Calculated properties

## bare Mo(110) versus methylated amorphous SiO2 (a model of SiOCH), with 2.8 Si-CH3 and 1.4 OH per nm², initial uptake of MoCl5 after the inhibitor (dimethylamino)trimethylsilane (100 Pa; a layer with a one-molecule gap in each cell wherever it stays, which leaves SiOCH with none), precursor at 10 Pa
transition-state theory on r²SCAN+rVV10 (no better than guessing on published processes) results
remark: this method missed its lab check on sticking probabilities; first steps on ideal surfaces, not a film's selectivity; one patch of a glass that a learned potential made; the slab may have a lower form; this approach missed its lab check on selectivity; uptake on Mo(110) may be too high
log10 of the uptake rate ratio of Mo(110) to SiOCH at 250 °C: 3.3
log10 of the uptake rate ratio of Mo(110) to SiOCH at 400 °C: 3.7
log10 of the uptake rate ratio of Mo(110) to SiOCH at 550 °C: 3.9